Calculated properties

## Ca2N2Se (space group C2/c)
PBEsol+D3(BJ) results
formation energy: -1.24 eV atom⁻¹

## Ga3Al2Bi3Sb2 (space group C2)
hybrid DFT (HSE06) results
formation energy: -0.12 eV atom⁻¹

## CsHF (space group C2/m)
DFT (PBEsol) results
formation energy: -1.76 eV atom⁻¹

## Ti4GaSi (space group I422)
MS2 results
remark: doubtful: it includes the strain energy of another functional's geometry
formation energy: -0.50 eV atom⁻¹

## Cu6In2N (space group Fm-3m)
DFT (r2SCAN) results
formation energy: 0.21 eV atom⁻¹

## LaZnAsN (space group R3m)
DFT (PBEsol) results
formation energy: -0.74 eV atom⁻¹

## Ti2PdRhZn2In2 (space group P-4m2)
DFT (PBEsol) results
formation energy: -0.39 eV atom⁻¹

## copper germanium sulphide (space group Imm2)
DFT (LDA) results
remark: doubtful: it includes the strain energy of another functional's geometry
formation energy: -0.43 eV atom⁻¹
measured: Cu2GeS3 (Cc): formation enthalpy = -213.7 kJ/mol, or -0.3691 eV/atom (298 K, EMF)